Simulation summary

crystal & space group & system & functional & remark & result \\
\hline
monoclinic gallium oxide & - & Ge incorporated on the Ga sublattice (Ge(Ga)), tetrahedral Ga site, charge +1, no free-carrier scattering, 1e20 defects/cm³ & r2SCAN + T-matrix and Boltzmann transport & this method missed its lab check on dopants that give free carriers & average defect scattering rate of 1.5 THz phonons from mass contrast alone 0.00076 ns⁻¹; average defect scattering rate of 2 THz phonons from mass contrast alone 0.0030 ns⁻¹; average defect scattering rate of 3 THz phonons from mass contrast alone 0.021 ns⁻¹; average defect scattering rate of 4 THz phonons from mass contrast alone 0.15 ns⁻¹; average defect scattering rate of 6 THz phonons from mass contrast alone 0.20 ns⁻¹ \\
diamond cubic silicon & - & substitutional O (O(Si)), charge -1, 1 unpaired electron, O relaxed off the site, like an interstitial beside a vacancy, no free-carrier scattering, 1e20 defects/cm³ & HSE06 (partly with r2SCAN force constants) + T-matrix and Boltzmann transport & the same calculation in r2SCAN missed its lab check on dopants that give free carriers; leaves out scattering by the defect's spin or reorientation; from a small supercell, whose images affect the defect strongly & average defect scattering rate of 1 THz phonons from mass contrast alone 0.0047 ns⁻¹; average defect scattering rate of 1.5 THz phonons from mass contrast alone 0.025 ns⁻¹; average defect scattering rate of 2 THz phonons from mass contrast alone 0.083 ns⁻¹; average defect scattering rate of 3 THz phonons from mass contrast alone 0.57 ns⁻¹; average defect scattering rate of 4 THz phonons from mass contrast alone 3.6 ns⁻¹; average defect scattering rate of 6 THz phonons from mass contrast alone 12 ns⁻¹ \\
4H-silicon carbide & - & Cu incorporated on the Si sublattice (Cu(Si)), 4H polytype, hexagonal (h) Si site, neutral, 3 unpaired electrons, 1e20 defects/cm³ & PBEsol (partly with r2SCAN force constants) + T-matrix and Boltzmann transport & the same calculation in r2SCAN missed its lab check; leaves out scattering by the defect's spin or reorientation; from a small supercell, whose images affect the defect strongly & average defect scattering rate of 2 THz phonons from mass contrast alone 0.15 ns⁻¹; average defect scattering rate of 3 THz phonons from mass contrast alone 0.91 ns⁻¹; average defect scattering rate of 4 THz phonons from mass contrast alone 4.0 ns⁻¹; average defect scattering rate of 6 THz phonons from mass contrast alone 66 ns⁻¹; average defect scattering rate of 8 THz phonons from mass contrast alone 93 ns⁻¹; average defect scattering rate of 12 THz phonons from mass contrast alone 46 ns⁻¹ \\
ZnInGaO4 & R3m & Hf on In's site, ordered model, charge +1, no free-carrier scattering, 1e20 defects/cm³ & HSE06 (partly with r2SCAN force constants) + T-matrix and Boltzmann transport & the same calculation in r2SCAN missed its lab check on dopants that give free carriers; the real, disordered material conducts heat much less well & average defect scattering rate of 0.5 THz phonons from mass contrast alone 0.0045 ns⁻¹; average defect scattering rate of 1 THz phonons from mass contrast alone 0.079 ns⁻¹; average defect scattering rate of 1.5 THz phonons from mass contrast alone 0.54 ns⁻¹; average defect scattering rate of 2 THz phonons from mass contrast alone 3.3 ns⁻¹; average defect scattering rate of 3 THz phonons from mass contrast alone 14 ns⁻¹; average defect scattering rate of 4 THz phonons from mass contrast alone 26 ns⁻¹ \\
diamond-cubic germanium & Fd-3m & substitutional N (N(Ge)), charge -1, no free-carrier scattering, 1e20 defects/cm³ & PBEsol (partly with r2SCAN force constants) + T-matrix and Boltzmann transport & the same calculation in r2SCAN missed its lab check on dopants that give free carriers; from a small supercell, whose images affect the defect strongly; the host's gap nearly or wholly closes in this functional; the force constants are rough & average defect scattering rate of 0.5 THz phonons from mass contrast alone 0.0088 ns⁻¹; average defect scattering rate of 1 THz phonons from mass contrast alone 0.15 ns⁻¹; average defect scattering rate of 1.5 THz phonons from mass contrast alone 0.99 ns⁻¹; average defect scattering rate of 2 THz phonons from mass contrast alone 5.7 ns⁻¹; average defect scattering rate of 3 THz phonons from mass contrast alone 30 ns⁻¹; average defect scattering rate of 4 THz phonons from mass contrast alone 7.5 ns⁻¹ \\
alpha-alumina & - & Y incorporated on the Al sublattice (Y(Al)), neutral, 1e20 defects/cm³ & PBEsol (partly with r2SCAN force constants) + T-matrix and Boltzmann transport & the same calculation in r2SCAN missed its lab check & average defect scattering rate of 2 THz phonons from mass contrast alone 0.53 ns⁻¹; average defect scattering rate of 3 THz phonons from mass contrast alone 4.0 ns⁻¹; average defect scattering rate of 4 THz phonons from mass contrast alone 26 ns⁻¹; average defect scattering rate of 6 THz phonons from mass contrast alone 170 ns⁻¹; average defect scattering rate of 8 THz phonons from mass contrast alone 76 ns⁻¹; average defect scattering rate of 12 THz phonons from mass contrast alone 37 ns⁻¹ \\
β-silicon nitride & - & Ga incorporated on the Si sublattice (Ga(Si)), charge -1, no free-carrier scattering, 1e20 defects/cm³ & PBEsol (partly with r2SCAN force constants) + T-matrix and Boltzmann transport & the same calculation in r2SCAN missed its lab check on dopants that give free carriers; this method makes the pure crystal's conductivity far too high & average defect scattering rate of 2 THz phonons from mass contrast alone 0.39 ns⁻¹; average defect scattering rate of 3 THz phonons from mass contrast alone 2.9 ns⁻¹; average defect scattering rate of 4 THz phonons from mass contrast alone 8.7 ns⁻¹; average defect scattering rate of 6 THz phonons from mass contrast alone 77 ns⁻¹; average defect scattering rate of 8 THz phonons from mass contrast alone 60 ns⁻¹; average defect scattering rate of 12 THz phonons from mass contrast alone 46 ns⁻¹ \\
zincblende aluminum phosphide & F-43m & As incorporated on the Al sublattice (As(Al)), charge +2, no free-carrier scattering, 1e20 defects/cm³ & HSE06 (partly with r2SCAN force constants) + T-matrix and Boltzmann transport & the same calculation in r2SCAN missed its lab check on dopants that give free carriers & average defect scattering rate of 1 THz phonons from mass contrast alone 0.12 ns⁻¹; average defect scattering rate of 1.5 THz phonons from mass contrast alone 0.79 ns⁻¹; average defect scattering rate of 2 THz phonons from mass contrast alone 3.8 ns⁻¹; average defect scattering rate of 3 THz phonons from mass contrast alone 84 ns⁻¹; average defect scattering rate of 4 THz phonons from mass contrast alone 69 ns⁻¹; average defect scattering rate of 6 THz phonons from mass contrast alone 39 ns⁻¹ \\